Calculated properties

Crystal; Symmetry; Method; Remark; Energy of mixing from In5AlSb6 and Ga5AlSb6 in the Pm structure [meV/atom]
In3Ga2AlSb6; Pm; PBE0; doubtful: it includes the strain energy of another functional's geometry; 7.949
In2Ga3AlSb6; Pm, #6; MS2; doubtful: it includes the strain energy of another functional's geometry; 11.96